HSE06 run on Ni3PtO6 (R3, No. 146), Au atom occupying a Ni lattice site (site 3 of 3), 1 in 12 finished: substitution energy = 3.70 eV
PET-MAD-S 1.6 (machine-learned potential) run on Y8SiAs4S3 (R-3m, No. 166), Ge atom occupying an As lattice site (site 1 of 2), 1 in 8 finished: substitution energy = 1.58 eV